Computed values

Formula, Case, Method, Remark, k_stretch(Fe–B) for the nearest B [eV/Å²], Fe–B stretching force constant for the 2nd to 3rd nearest B atoms [eV/Å²], Spring constant along the line from iron to the 4th closest boron atom [eV/Å²], k_stretch(Fe–As) for the nearest As [eV/Å²], Fe–As stretching force constant for the 2nd to 3rd nearest As atoms [eV/Å²], Radial spring constant between iron and the 4th to 5th closest arsenic atoms [eV/Å²]
cubic boron monoarsenide, "iron interstitial (Fe(i)), net charge: +1, number of unpaired electrons: 3", PBEsol, "its small supercell probably lowers the symmetry; rough, as its electronic state depends on the k-points; sensitive to a small gap between the defect's levels", 5.4, 4.2, 3.5, 4.9, 4.6, 3.7